Formula, Space group, System, measured, Functional, Remark, Result
TiSc2S4, Cmmm, -, -, DFT-r2SCAN, -, cell volume per atom 19 Å³ per atom
ordered Ti0.5Zr0.5S0.5Se1.5, P3m1, -, -, rVV10, without LO-TO splitting, highest optical phonon frequency at Γ 316 cm⁻¹
PbSnNaKBr6, R3, -, -, DFT (LDA), doubtful, mean electronic dielectric constant ε∞ 4.453; isotropically averaged refractive index n(λ → ∞) 2.110
Zn2SiO4, Pbam, -, "Zn2SiO4 (willemite, R-3): density 3.9 g/cm³", DFT-r2SCAN, -, lattice parameter a 4.926 Å; lattice constant b 9.319 Å; cell parameter along the c axis 2.773 Å; mass per unit volume 5.813 g/cm^3; average distance from each atom to its closest neighbor 1.850 Å
ordered Sn0.25Si0.75, R3m, lattice parameters set to GeSi3 values, -, DFT-PBEsol, -, N(E) within ~0.2 eV of EF 0.094 states/eV per atom
In2Ga2Se2STe, Cm, -, -, SevenNet-0+D3(BJ) (machine-learned potential), -, compression modulus 28 GPa
PbAuAsO4, P-1, -, -, MACE-MPA-0 (machine-learned potential), doubtful: it relaxed to a cell whose proportions differ from the given one's by over 8%, frequency of the lowest Γ-point optical mode (negative values denote imaginary frequencies) 45.62 cm⁻¹
CuCo2Mg3, Cmmm, -, -, mBEEF, -, cell volume per atom 14 Å³ per atom
InGa2AlAs4, P3m1, -, -, DFT-PBEsol, -, cell volume per atom 24 Å³ per atom
NiGeF6, R-3, -, -, GW (G0W0@r²SCAN), -, calculated E_gap 7.1 eV
SnGe5Si2, Cmm2, -, -, rVV10, -, calculated E_gap 0.0 eV
SnCdSr, P6_3mc, -, -, PET-OMat-S (machine-learned potential), -, cell volume per atom 30 Å³ per atom
LuK3BrCl5, P1, lattice parameters set to Rb3LuBrCl5 values, -, DFT-PBEsol, -, frequency of the lowest Γ-point optical mode (negative values denote imaginary frequencies) 43.03 cm⁻¹; mean electronic dielectric constant ε∞ 2.485; isotropically averaged refractive index n(λ → ∞) 1.577
PdFrH2, Cmcm, -, -, DFT-PBEsol, -, Debye temperature from elastic constants 128.4 K
ordered Cs2AuSb0.5P0.5, Amm2, -, -, DFT (LDA), -, E_f -0.6 eV atom⁻¹
ZnHg2Be3Se6, P3m1, lattice parameters set to Be3Hg2ZnS6 values, -, DFT-PBEsol, doubtful: the gap is so narrow that the bands may be crossed or inverted, calculated minimum vertical band gap 0.101 eV
RbLiWO4, I-4, -, -, DFT (LDA), -, calculated E_gap 5.1 eV
β-BeO, -, ε_biax = +1.5% in the (110) plane, "unstrained BeO (P63mc): electronic permittivity 2.95 (square of refractive index); unstrained BeO (bromellite (wurtzite type), P63mc): refractive index 1.719 (at 589 nm)", DFT-PBEsol, -, frequency of the lowest Γ-point optical mode (negative values denote imaginary frequencies) 185.5 cm⁻¹; mean electronic dielectric constant ε∞ 3.058; isotropically averaged refractive index n(λ → ∞) 1.749
AgK2SbO4, I-4, -, -, DSH, -, calculated E_gap 4.3 eV
half-Heusler SnAlLi, -, -, -, PET-OMAD-S (machine-learned potential), -, compression modulus 44 GPa
FeCr3Mo2, R-3m, P = 12 GPa, -, PET-OMat-S (machine-learned potential), -, frequency of the lowest Γ-point optical mode (negative values denote imaginary frequencies) 143.8 cm⁻¹
Al3PdZr2, R-3m, +3% [1-100] uniaxial strain, -, DFT-HSE06, without LO-TO splitting, highest optical phonon frequency at Γ 431 cm⁻¹
MgSr2Sb2, Cmc2_1, -1.6% [001] uniaxial strain, -, DFT-PBEsol, without LO-TO splitting, highest optical phonon frequency at Γ 253 cm⁻¹
YAuOS, Cmme, -, -, DFT-HSE06, -, cell volume per atom 18 Å³ per atom